Computed values

4H-carborundum (P6_3mc), vacancy on the Si sublattice, 4H polytype, quasi-cubic (k) Si site, charge +2, no free-carrier scattering, averaged over directions
functional: r2SCAN + T-matrix and Boltzmann transport
remark: this method missed its lab check on dopants that give free carriers; the defect's scattering is probably a little low; the change in the bonds probably reaches beyond the atoms calculated; rough, as its electronic state depends on the k-points; a lower structure may have been missed; this charge state may not be the stable one; sensitive to a small gap between the defect's levels
lattice thermal conductivity at 300 K (1e17 defects/cm³): 427 W/(m K)
lattice thermal conductivity at 300 K (1e18 defects/cm³): 411 W/(m K)
lattice thermal conductivity at 300 K (1e19 defects/cm³): 316 W/(m K)
lattice thermal conductivity at 300 K (1e20 defects/cm³): 144 W/(m K)